Simulation summary

compound; symmetry; case; functional; result
CoNi4Al5; P3m1; -1.2% biaxial strain in the (0001) plane; DFT (PBEsol); "DOS near EF (about ±0.2 eV) 0.702 states/eV per atom; spin polarisation in the vicinity of the Fermi level -21.45 %; largest atomic spin magnetic moment 1.066 μ_B; energy relative to the unstrained structure 3.299 meV/atom; average in-plane stress (tensile positive) -3.354 GPa"
Cs2CuIrBr6; Fm-3m, No. 225; lattice fixed to that of Cs2CuIrCl6; HSE06 hybrid DFT; calculated minimum vertical band gap 1.364 eV
AgCu4NiSn2; Pm, No. 6; +2% biaxial (010) strain at constant perpendicular cell length; SevenNet-0 (machine-learned potential); "energy relative to the unstrained structure 8.008 meV/atom; average in-plane stress (tensile positive) 3.864 GPa"
IrNiSi; P4/nmm; at 1.5 GPa; BEEF-vdW; DOS near EF (about ±0.2 eV) 0.814 states/eV per atom